Calculated properties

## gaseous TiCl3(O2CH), name: trichloro(formato)titanium
binary-encounter-Bethe (BEB) theory on Hartree-Fock orbitals with an ωB97M-V threshold results
remark: not checked against measurements; Hartree-Fock's electronic state may differ from DFT's
electron-impact ionization rate coefficient (Maxwellian electrons, kT = 2 eV): 1.6e-16 m³/s
electron-impact ionization rate coefficient (Maxwellian electrons, kT = 3 eV): 1.8e-15 m³/s
electron-impact ionization rate coefficient (Maxwellian electrons, kT = 5 eV): 1.5e-14 m³/s
electron-impact ionization rate coefficient (Maxwellian electrons, kT = 10 eV): 9.3e-14 m³/s

## gaseous Be(OH)2, name: dihydroxoberyllium
binary-encounter-Bethe (BEB) theory on Hartree-Fock orbitals with an ωB97M-V threshold results
remark: not checked against measurements
electron-impact ionization rate coefficient (Maxwellian electrons, kT = 2 eV): 5.9e-17 m³/s
electron-impact ionization rate coefficient (Maxwellian electrons, kT = 3 eV): 6.3e-16 m³/s
electron-impact ionization rate coefficient (Maxwellian electrons, kT = 5 eV): 5.1e-15 m³/s
electron-impact ionization rate coefficient (Maxwellian electrons, kT = 10 eV): 3.1e-14 m³/s

## gaseous PbH4, name: lead tetrahydride
binary-encounter-Bethe (BEB) theory on Hartree-Fock orbitals with an ωB97M-V threshold results
remark: not checked against measurements; too low, as an outer core shell is left out
electron-impact ionization rate coefficient (Maxwellian electrons, kT = 2 eV): 2.6e-16 m³/s
electron-impact ionization rate coefficient (Maxwellian electrons, kT = 3 eV): 2.1e-15 m³/s
electron-impact ionization rate coefficient (Maxwellian electrons, kT = 5 eV): 1.3e-14 m³/s
electron-impact ionization rate coefficient (Maxwellian electrons, kT = 10 eV): 5.8e-14 m³/s

## gaseous Ni(NMe2), name: (dimethylamido)nickel
binary-encounter-Bethe (BEB) theory on Hartree-Fock orbitals with an ωB97M-V threshold results
remark: not checked against measurements; its ionization threshold is unsure; Hartree-Fock's electronic state may differ from DFT's
electron-impact ionization rate coefficient (Maxwellian electrons, kT = 2 eV): 1e-15 m³/s
electron-impact ionization rate coefficient (Maxwellian electrons, kT = 3 eV): 5e-15 m³/s
electron-impact ionization rate coefficient (Maxwellian electrons, kT = 5 eV): 2.2e-14 m³/s
electron-impact ionization rate coefficient (Maxwellian electrons, kT = 10 eV): 8.8e-14 m³/s

## gaseous GeMe3(Me-amd), name: (N,N'-dimethylacetamidinato)trimethylgermane
binary-encounter-Bethe (BEB) theory on Hartree-Fock orbitals with an ωB97M-V threshold results
remark: not checked against measurements
electron-impact ionization rate coefficient (Maxwellian electrons, kT = 2 eV): 8.3e-16 m³/s
electron-impact ionization rate coefficient (Maxwellian electrons, kT = 3 eV): 5.6e-15 m³/s
electron-impact ionization rate coefficient (Maxwellian electrons, kT = 5 eV): 3.4e-14 m³/s
electron-impact ionization rate coefficient (Maxwellian electrons, kT = 10 eV): 1.8e-13 m³/s

## gaseous SnMe3(SiH3), name: trimethyl(silyl)tin
binary-encounter-Bethe (BEB) theory on Hartree-Fock orbitals with an ωB97M-V threshold results
remark: not checked against measurements
electron-impact ionization rate coefficient (Maxwellian electrons, kT = 2 eV): 5.2e-16 m³/s
electron-impact ionization rate coefficient (Maxwellian electrons, kT = 3 eV): 4e-15 m³/s
electron-impact ionization rate coefficient (Maxwellian electrons, kT = 5 eV): 2.6e-14 m³/s
electron-impact ionization rate coefficient (Maxwellian electrons, kT = 10 eV): 1.3e-13 m³/s

## gaseous Mo(CO), name: carbonylmolybdenum
binary-encounter-Bethe (BEB) theory on Hartree-Fock orbitals with an ωB97M-V threshold results
remark: not checked against measurements; Hartree-Fock's electronic state may differ from DFT's
electron-impact ionization rate coefficient (Maxwellian electrons, kT = 2 eV): 9.4e-16 m³/s
electron-impact ionization rate coefficient (Maxwellian electrons, kT = 3 eV): 4.6e-15 m³/s
electron-impact ionization rate coefficient (Maxwellian electrons, kT = 5 eV): 2e-14 m³/s
electron-impact ionization rate coefficient (Maxwellian electrons, kT = 10 eV): 7.7e-14 m³/s

## gaseous SiCl3(dmae), name: trichloro(2-dimethylaminoethoxy)silane
binary-encounter-Bethe (BEB) theory on Hartree-Fock orbitals with an ωB97M-V threshold results
remark: not checked against measurements
electron-impact ionization rate coefficient (Maxwellian electrons, kT = 2 eV): 4.2e-16 m³/s
electron-impact ionization rate coefficient (Maxwellian electrons, kT = 3 eV): 3.7e-15 m³/s
electron-impact ionization rate coefficient (Maxwellian electrons, kT = 5 eV): 2.7e-14 m³/s
electron-impact ionization rate coefficient (Maxwellian electrons, kT = 10 eV): 1.5e-13 m³/s

## gaseous RuCpEt(CO)2, name: dicarbonyl(cyclopentadienyl)(ethyl)ruthenium
binary-encounter-Bethe (BEB) theory on Hartree-Fock orbitals with an ωB97M-V threshold results
remark: not checked against measurements; Hartree-Fock's electronic state may differ from DFT's
electron-impact ionization rate coefficient (Maxwellian electrons, kT = 2 eV): 7.6e-16 m³/s
electron-impact ionization rate coefficient (Maxwellian electrons, kT = 3 eV): 5.3e-15 m³/s
electron-impact ionization rate coefficient (Maxwellian electrons, kT = 5 eV): 3.2e-14 m³/s
electron-impact ionization rate coefficient (Maxwellian electrons, kT = 10 eV): 1.7e-13 m³/s

## gaseous Si(OMe)(OEt), name: ethoxo(methoxo)silicon
binary-encounter-Bethe (BEB) theory on Hartree-Fock orbitals with an ωB97M-V threshold results
remark: not checked against measurements
electron-impact ionization rate coefficient (Maxwellian electrons, kT = 2 eV): 3.3e-16 m³/s
electron-impact ionization rate coefficient (Maxwellian electrons, kT = 3 eV): 2.5e-15 m³/s
electron-impact ionization rate coefficient (Maxwellian electrons, kT = 5 eV): 1.6e-14 m³/s
electron-impact ionization rate coefficient (Maxwellian electrons, kT = 10 eV): 8.8e-14 m³/s

## gaseous IF5, name: iodine pentafluoride
binary-encounter-Bethe (BEB) theory on Hartree-Fock orbitals with an ωB97M-V threshold results
remark: not checked against measurements
electron-impact ionization rate coefficient (Maxwellian electrons, kT = 2 eV): 1.4e-17 m³/s
electron-impact ionization rate coefficient (Maxwellian electrons, kT = 3 eV): 2.2e-16 m³/s
electron-impact ionization rate coefficient (Maxwellian electrons, kT = 5 eV): 2.9e-15 m³/s
electron-impact ionization rate coefficient (Maxwellian electrons, kT = 10 eV): 2.7e-14 m³/s

## gaseous In(NHMe), name: (methylamido)indium
binary-encounter-Bethe (BEB) theory on Hartree-Fock orbitals with an ωB97M-V threshold results
remark: not checked against measurements
electron-impact ionization rate coefficient (Maxwellian electrons, kT = 2 eV): 8.1e-16 m³/s
electron-impact ionization rate coefficient (Maxwellian electrons, kT = 3 eV): 4.4e-15 m³/s
electron-impact ionization rate coefficient (Maxwellian electrons, kT = 5 eV): 2.1e-14 m³/s
electron-impact ionization rate coefficient (Maxwellian electrons, kT = 10 eV): 8.3e-14 m³/s

## gaseous GeH3(iBu), name: isobutylgermane
binary-encounter-Bethe (BEB) theory on Hartree-Fock orbitals with an ωB97M-V threshold results
remark: not checked against measurements
electron-impact ionization rate coefficient (Maxwellian electrons, kT = 2 eV): 2.5e-16 m³/s
electron-impact ionization rate coefficient (Maxwellian electrons, kT = 3 eV): 2.4e-15 m³/s
electron-impact ionization rate coefficient (Maxwellian electrons, kT = 5 eV): 1.8e-14 m³/s
electron-impact ionization rate coefficient (Maxwellian electrons, kT = 10 eV): 1e-13 m³/s

## gaseous ZnEt(nPr), name: ethyl(propyl)zinc
binary-encounter-Bethe (BEB) theory on Hartree-Fock orbitals with an ωB97M-V threshold results
remark: not checked against measurements
electron-impact ionization rate coefficient (Maxwellian electrons, kT = 2 eV): 4.5e-16 m³/s
electron-impact ionization rate coefficient (Maxwellian electrons, kT = 3 eV): 3.4e-15 m³/s
electron-impact ionization rate coefficient (Maxwellian electrons, kT = 5 eV): 2.2e-14 m³/s
electron-impact ionization rate coefficient (Maxwellian electrons, kT = 10 eV): 1.1e-13 m³/s

## gaseous In(OH2), name: aquaindium
binary-encounter-Bethe (BEB) theory on Hartree-Fock orbitals with an ωB97M-V threshold results
remark: not checked against measurements
electron-impact ionization rate coefficient (Maxwellian electrons, kT = 2 eV): 3.9e-15 m³/s
electron-impact ionization rate coefficient (Maxwellian electrons, kT = 3 eV): 1.2e-14 m³/s
electron-impact ionization rate coefficient (Maxwellian electrons, kT = 5 eV): 3.6e-14 m³/s
electron-impact ionization rate coefficient (Maxwellian electrons, kT = 10 eV): 9.8e-14 m³/s

## gaseous S2F10, name: disulfur decafluoride
binary-encounter-Bethe (BEB) theory on Hartree-Fock orbitals with an ωB97M-V threshold results
remark: not checked against measurements; its ionization threshold is unsure
electron-impact ionization rate coefficient (Maxwellian electrons, kT = 2 eV): 1.3e-17 m³/s
electron-impact ionization rate coefficient (Maxwellian electrons, kT = 3 eV): 2.4e-16 m³/s
electron-impact ionization rate coefficient (Maxwellian electrons, kT = 5 eV): 3.6e-15 m³/s
electron-impact ionization rate coefficient (Maxwellian electrons, kT = 10 eV): 3.8e-14 m³/s

## gaseous GeF2Br, name: bromodifluorogermyl radical
binary-encounter-Bethe (BEB) theory on Hartree-Fock orbitals with an ωB97M-V threshold results
remark: not checked against measurements
electron-impact ionization rate coefficient (Maxwellian electrons, kT = 2 eV): 1.2e-16 m³/s
electron-impact ionization rate coefficient (Maxwellian electrons, kT = 3 eV): 1.1e-15 m³/s
electron-impact ionization rate coefficient (Maxwellian electrons, kT = 5 eV): 8.4e-15 m³/s
electron-impact ionization rate coefficient (Maxwellian electrons, kT = 10 eV): 4.9e-14 m³/s

## gaseous TiMeCl3, name: trichloro(methyl)titanium
binary-encounter-Bethe (BEB) theory on Hartree-Fock orbitals with an ωB97M-V threshold results
remark: not checked against measurements; Hartree-Fock's electronic state may differ from DFT's
electron-impact ionization rate coefficient (Maxwellian electrons, kT = 2 eV): 2.3e-16 m³/s
electron-impact ionization rate coefficient (Maxwellian electrons, kT = 3 eV): 2.3e-15 m³/s
electron-impact ionization rate coefficient (Maxwellian electrons, kT = 5 eV): 1.8e-14 m³/s
electron-impact ionization rate coefficient (Maxwellian electrons, kT = 10 eV): 1e-13 m³/s

## gaseous InCl2(NEt2), name: dichloro(diethylamido)indium
binary-encounter-Bethe (BEB) theory on Hartree-Fock orbitals with an ωB97M-V threshold results
remark: not checked against measurements
electron-impact ionization rate coefficient (Maxwellian electrons, kT = 2 eV): 5e-16 m³/s
electron-impact ionization rate coefficient (Maxwellian electrons, kT = 3 eV): 4e-15 m³/s
electron-impact ionization rate coefficient (Maxwellian electrons, kT = 5 eV): 2.7e-14 m³/s
electron-impact ionization rate coefficient (Maxwellian electrons, kT = 10 eV): 1.5e-13 m³/s

## gaseous AlMe2(SiH3), name: dimethyl(silyl)aluminium
binary-encounter-Bethe (BEB) theory on Hartree-Fock orbitals with an ωB97M-V threshold results
remark: not checked against measurements
electron-impact ionization rate coefficient (Maxwellian electrons, kT = 2 eV): 4.4e-16 m³/s
electron-impact ionization rate coefficient (Maxwellian electrons, kT = 3 eV): 3.4e-15 m³/s
electron-impact ionization rate coefficient (Maxwellian electrons, kT = 5 eV): 2.1e-14 m³/s
electron-impact ionization rate coefficient (Maxwellian electrons, kT = 10 eV): 1.1e-13 m³/s

## gaseous SiCl(OH)2, name: chlorodihydroxosilicon
binary-encounter-Bethe (BEB) theory on Hartree-Fock orbitals with an ωB97M-V threshold results
remark: not checked against measurements
electron-impact ionization rate coefficient (Maxwellian electrons, kT = 2 eV): 2.3e-16 m³/s
electron-impact ionization rate coefficient (Maxwellian electrons, kT = 3 eV): 1.7e-15 m³/s
electron-impact ionization rate coefficient (Maxwellian electrons, kT = 5 eV): 1.1e-14 m³/s
electron-impact ionization rate coefficient (Maxwellian electrons, kT = 10 eV): 5.7e-14 m³/s

## gaseous SeCl(OiPr), name: chloro(isopropoxo)selenium
binary-encounter-Bethe (BEB) theory on Hartree-Fock orbitals with an ωB97M-V threshold results
remark: not checked against measurements
electron-impact ionization rate coefficient (Maxwellian electrons, kT = 2 eV): 4.2e-16 m³/s
electron-impact ionization rate coefficient (Maxwellian electrons, kT = 3 eV): 3.1e-15 m³/s
electron-impact ionization rate coefficient (Maxwellian electrons, kT = 5 eV): 2e-14 m³/s
electron-impact ionization rate coefficient (Maxwellian electrons, kT = 10 eV): 1.1e-13 m³/s

## gaseous MgCl(SMe), name: chloro(methanethiolato)magnesium
binary-encounter-Bethe (BEB) theory on Hartree-Fock orbitals with an ωB97M-V threshold results
remark: not checked against measurements
electron-impact ionization rate coefficient (Maxwellian electrons, kT = 2 eV): 5.1e-16 m³/s
electron-impact ionization rate coefficient (Maxwellian electrons, kT = 3 eV): 3.7e-15 m³/s
electron-impact ionization rate coefficient (Maxwellian electrons, kT = 5 eV): 2.2e-14 m³/s
electron-impact ionization rate coefficient (Maxwellian electrons, kT = 10 eV): 1e-13 m³/s

## gaseous CoF(OH), name: fluoro(hydroxo)cobalt
binary-encounter-Bethe (BEB) theory on Hartree-Fock orbitals with an ωB97M-V threshold results
remark: not checked against measurements; its ionization threshold is unsure; Hartree-Fock's electronic state may differ from DFT's
electron-impact ionization rate coefficient (Maxwellian electrons, kT = 2 eV): 6.4e-17 m³/s
electron-impact ionization rate coefficient (Maxwellian electrons, kT = 3 eV): 6.2e-16 m³/s
electron-impact ionization rate coefficient (Maxwellian electrons, kT = 5 eV): 4.8e-15 m³/s
electron-impact ionization rate coefficient (Maxwellian electrons, kT = 10 eV): 2.9e-14 m³/s